formula & symmetry & functional & calculated optical gap by G0W0 and the Bethe-Salpeter equation [eV] & energy of the lowest direct exciton by G0W0 and the Bethe-Salpeter equation [eV] & calculated binding energy of the exciton that the optical gap counts [eV] \\
\hline
hexagonal YHBr$_2$ & P6$_3$/mmc, no. 194 & G0W0 with the Bethe-Salpeter equation (from r2SCAN) & 5.03 & 5.10 & 0.55 \\
KLiBeF4 & P63 & G0W0 with the Bethe-Salpeter equation (from r2SCAN) & 10.17 & 10.25 & 2.00 \\
Rb$_{5}$LiO$_{2}$S & P4/mmm & G0W0 with the Bethe-Salpeter equation (from r2SCAN) & 1.89 & 1.90 & 0.77 \\
rhombohedral sodium hexafluorophosphate & R$\bar{3}$, no. 148 & G0W0 with the Bethe-Salpeter equation (from r2SCAN) & 11.09 & 11.17 & 2.56 \\